{"formula": "(001)-oriented Nb4CrN5 surface", "sg": "I4/m", "case": "slab thickness = 8.6 Å", "xc": "HSE06", "remark": "doubtful: it includes the strain energy of another functional's geometry", "surface energy γ [J/m2]": 1.36}
{"formula": "(11-20)-oriented InSbTe2 surface", "sg": "R3m", "case": "slab thickness = 8.6 Å", "xc": "r²SCAN", "surface energy γ [J/m2]": 0.20}
{"formula": "(11-20)-oriented Mn2FeCo surface", "sg": "R3m", "case": "slab thickness = 7.3 Å", "xc": "r²SCAN", "surface energy γ [J/m2]": 2.02}
{"formula": "(110)-oriented Mg4La2PtAg surface", "sg": "Amm2", "case": "slab thickness = 3.9 Å", "xc": "SCAN+rVV10", "remark": "doubtful: it includes the strain energy of another functional's geometry", "surface energy γ [J/m2]": 1.00}
{"formula": "(110)-oriented YAg2Al surface", "sg": "Fm-3m", "case": "slab thickness = 11.9 Å", "xc": "MS0", "remark": "doubtful: it includes the strain energy of another functional's geometry", "surface energy γ [J/m2]": 1.15}
{"formula": "(110)-oriented Ti2WAl surface", "sg": "Fm-3m", "case": "slab thickness = 11.1 Å", "xc": "PET-OMAD-S (machine-learned potential)", "surface energy γ [J/m2]": 2.19}
{"formula": "(0001)-oriented Pt3Pd surface", "sg": "P6_3/mmc", "case": "slab thickness = 4.6 Å", "xc": "LDA", "remark": "doubtful: it includes the strain energy of another functional's geometry", "surface energy γ [J/m2]": 1.82}
{"formula": "(10-10)-oriented PdAuSb2 surface", "sg": "P-3m1", "case": "slab thickness = 14.7 Å", "xc": "HSE06", "remark": "doubtful: it includes the strain energy of another functional's geometry", "surface energy γ [J/m2]": 0.54}
{"formula": "(110)-oriented MgTi2Mo surface", "sg": "P4/mmm", "case": "slab thickness = 9.1 Å", "xc": "WC", "remark": "doubtful: it includes the strain energy of another functional's geometry", "surface energy γ [J/m2]": 1.99}
{"formula": "(001)-oriented SrMg2Pt surface", "sg": "Cmcm", "case": "slab thickness = 12.2 Å", "xc": "r²SCAN", "surface energy γ [J/m2]": 0.76}
{"formula": "(10-10)-oriented KSrBi surface", "sg": "P6_3/mmc", "case": "slab thickness = 5.1 Å", "xc": "GGA-PBEsol", "surface energy γ [J/m2]": 0.77}
{"formula": "(11-20)-oriented Co2Ni7 surface", "sg": "P-31m", "case": "slab thickness = 8.5 Å", "xc": "r²SCAN", "surface energy γ [J/m2]": 2.51}